Computed values

* TcB3O8 (P21): r2SCAN+rVV10 formation energy ΔEcp relative to the most competing phases 70 meV per atom
* KCdVO4 (Cmcm): G₀W₀@r2SCAN min. Eg^dir (G0W0, r2SCAN start) 5.42 eV, lowest direct bandgap relative to the fundamental bandgap (one-shot GW from r2SCAN) 0.15 eV
* Mo3Pd25In4 (Pm-3m): DFT (r2SCAN) net spin moment 0.00 Bohr magnetons per atom
* Fe9Co4Zn12 (I4/mmm): a learned potential, on slabs that it relaxed and DFT didn't ⟨γ⟩_Wulff (MLIP-relaxed slabs, not DFT-relaxed) 1.45 J/m², fractional contribution of the dominant facet family to the Wulff surface area, using MLFF-relaxed rather than DFT-relaxed slabs 51 %, flatness of the Wulff construction from slabs optimized with a machine-learned interatomic potential and not with DFT 1, Wulff shape elongation (MLIP-relaxed slabs, no DFT relaxation) 1.34, sphericity of the equilibrium crystal shape from slabs relaxed with a machine-learning potential rather than DFT 0.91